Computed values

HSEsol predicts that Tl2Ge2O7 in P21/c has a calculated smallest direct gap of 2.54 eV, a calculated E<sub>g</sub>^SOC of 2.16 eV, a calculated density of 7.54 g/cm^3 and a decomposition energy (negative if stable) of 30 meV atom⁻¹.